DFT results

Task: estimate the r2SCAN result for TbNiAl2 (space group Cmcm, no. 63).
Answer: E_form -0.68 eV per atom

Q: What does PBEsol give for In2Ta3HSe6 (space group P6_3/mcm, no. 193)?
A: The E_form is -0.68 eV per atom.

Q: What does r2SCAN give for Gd4Cu2O (space group I4/mmm, no. 139)?
A: The E_form is -0.91 eV per atom.

Q: What does r2SCAN give for B2CS (space group I-42d, no. 122)?
A: The E_form is -0.23 eV per atom.

Task: estimate the r²SCAN+U result for CuV2O6 (space group P21/c).
Answer: E_form -1.99 eV per atom

Q: What does r²SCAN+rVV10 give for Tl8Al4Si2Te3Se11 (space group P1)?
A: The E_form is -0.67 eV per atom.

Task: estimate the r2SCAN result for Sc4TaN4 (space group P3m1, no. 156).
Answer: E_form -1.84 eV per atom

Q: What does r2SCAN give for EuB2O4 (europium(II) metaborate) (space group R-3, no. 148)?
A: The E_form is -2.84 eV per atom.

Task: estimate the PBEsol result for Ti16Ga7C8Cl (space group P-6m2, no. 187).
Answer: E_form -0.86 eV per atom

Q: What does r2SCAN give for Ca7Bi2S10 (space group P-1, no. 2)?
A: The E_form is -1.88 eV per atom.

Q: What does r2SCAN give for Cu2GeS3 (copper germanium sulfide) (space group Imm2, no. 44)?
A: The E_form is -0.41 eV per atom.
When Cu2GeS3 (Cc) is measured, the formation enthalpy is -226 kJ/mol (298 K, EMF).

Task: estimate the r²SCAN+U result for PtWO4 (space group P-1, no. 2).
Answer: E_form -1.51 eV per atom